Simulation summary

ωB97M-V//ωB97X-D3(BJ) gives the gas-phase dissociative ionization e⁻ + Cr(CO)4(NMe3) → Cr(CO)3(NMe3) + CO⁺ + 2 e⁻ (remark: not checked against measurements) a thermodynamic energy threshold E_thr at 0 K of 15.52 eV.